First-principles data

Compound  Symmetry  System  Method  Remark  Result
InP  F-43m  cleavage on the (100) plane, cut between atomic planes 1.48 Å apart, with P outermost on one side and In on the other  DFT-r2SCAN  on a k-mesh that may miss the band edges  calculated band-gap energy at an unrelaxed cleavage opening of 0.15 Å 0.92 eV; calculated band-gap energy at an unrelaxed cleavage opening of 0.3 Å 0.74 eV; calculated band-gap energy at an unrelaxed cleavage opening of 0.45 Å 0.50 eV; calculated band-gap energy at an unrelaxed cleavage opening of 0.6 Å 0.22 eV; calculated band-gap energy at an unrelaxed cleavage opening of 0.8 Å 0.00 eV; calculated band-gap energy at an unrelaxed cleavage opening of 0.84 Å 0.00 eV
AlN  P63mc  cleavage through a sheet of Te on N sites in the (10-10) plane, wurtzite structure, 1.62 Te per nm² or 1 per 4 primitive cells of the plane, neutral cell, cut between atomic planes 1.79 Å apart, with Al and N outermost on both sides  DFT-r2SCAN  on a k-mesh that may miss the band edges  calculated band-gap energy at an unrelaxed cleavage opening of 0.25 Å 0.64 eV; calculated band-gap energy at an unrelaxed cleavage opening of 0.45 Å 0.44 eV; calculated band-gap energy at an unrelaxed cleavage opening of 0.65 Å 0.24 eV; calculated band-gap energy at an unrelaxed cleavage opening of 0.9 Å 0.00 eV; calculated band-gap energy at an unrelaxed cleavage opening of 1.4 Å 0.00 eV; calculated band-gap energy at an unrelaxed cleavage opening of 2.2 Å 0.00 eV
InAs  F-43m  in shear on (110) along [1-10], other stresses relaxed  HSE06 on r2SCAN geometries  on a coarse k-mesh that may miss the band edges  band-gap energy at the highest point of the r2SCAN stress–strain curve 0.00 eV
hexagonal tungsten diselenide (WSe2)  #194  2H phase, sheared along [2-1-10] on (0001), remaining stresses zero  r2SCAN+rVV10  on a k-mesh that may miss the band edges  calculated band-gap energy under 0% shear deformation 1.13 eV; calculated band-gap energy under 1.4% shear deformation 1.13 eV; calculated band-gap energy under 3.5% shear deformation 1.14 eV; calculated band-gap energy under 5.2% shear deformation 1.16 eV; calculated band-gap energy under 6.1% shear deformation 1.17 eV; calculated band-gap energy under 7% shear deformation 1.18 eV
cubic beryllium telluride (BeTe)  #216  (110) cleavage, interlayer spacing 2.00 Å at the cut, mixed Be/Te termination on both faces  DFT-r2SCAN  on a k-mesh that may miss the band edges  calculated band gap at large rigid separation 2.13 eV
ScN  Fm-3m  cleavage on the (211) plane, cut between atomic planes 0.92 Å apart, with Sc and N outermost on both sides  DFT-r2SCAN  on a k-mesh that may miss the band edges  calculated band-gap energy at an unrelaxed cleavage opening of 0.15 Å 0.60 eV; calculated band-gap energy at an unrelaxed cleavage opening of 0.3 Å 0.54 eV; calculated band-gap energy at an unrelaxed cleavage opening of 0.45 Å 0.45 eV; calculated band-gap energy at an unrelaxed cleavage opening of 0.6 Å 0.33 eV; calculated band-gap energy at an unrelaxed cleavage opening of 0.71 Å 0.24 eV; calculated band-gap energy at an unrelaxed cleavage opening of 0.8 Å 0.16 eV
NaCl  Fm-3m  in shear on (111) along [11-2], other stresses relaxed  DFT-r2SCAN  on a k-mesh that may miss the band edges; past the first instability in r2SCAN  calculated band-gap energy under 49% shear deformation 4.60 eV
tetragonal silica (SiO2)  #92  α-cristobalite, uniaxial tension along [110], other stresses relaxed  DFT-r2SCAN  the structure may change to another form before the highest stress; on a k-mesh that may miss the band edges; past the first instability in r2SCAN  calculated energy gap E_g at tensile strain ε = 22.5% 5.08 eV; calculated energy gap E_g at tensile strain ε = 25% 4.81 eV; calculated energy gap E_g at tensile strain ε = 27.5% 4.51 eV; calculated energy gap E_g at tensile strain ε = 30% 4.17 eV; calculated energy gap E_g at tensile strain ε = 32.5% 3.81 eV; calculated energy gap E_g at tensile strain ε = 35% 3.43 eV
GaSb  F-43m  in tension along [211], other stresses relaxed  DFT-r2SCAN  on a coarse k-mesh that may miss the band edges  band-gap energy at the highest point of the r2SCAN stress–strain curve 0.00 eV
Si  P63/mmc  hexagonal-diamond structure, in tension along [10-10], other stresses relaxed  DFT-r2SCAN  on a k-mesh that may miss the band edges  calculated energy gap E_g at tensile strain ε = 0% 0.62 eV; calculated energy gap E_g at tensile strain ε = 1% 0.51 eV; calculated energy gap E_g at tensile strain ε = 2.5% 0.35 eV; calculated energy gap E_g at tensile strain ε = 5% 0.11 eV; calculated energy gap E_g at tensile strain ε = 7.5% 0.00 eV; calculated energy gap E_g at tensile strain ε = 10% 0.00 eV
germanium (Ge)  #227  ordered substitutional alloy with In occupying 1/16 of the Ge sites, charge-neutral Ge15In cell with F-43m symmetry, sheared on the (111) plane in the [11-2] direction, remaining stresses relaxed to zero  DFT-r2SCAN  on a coarse k-mesh that may miss the band edges  band gap at the r2SCAN peak stress (highest occupied to lowest unoccupied level, zero if the solute adds carriers) 0.00 eV
tetragonal titanium dioxide (TiO2)  #141  anatase, uniaxial-stress tensile loading along [001]  HSE06 on r2SCAN geometries  past the first instability in r2SCAN; on a coarse k-mesh that may miss the band edges  band-gap energy at the highest point of the r2SCAN stress–strain curve 4.08 eV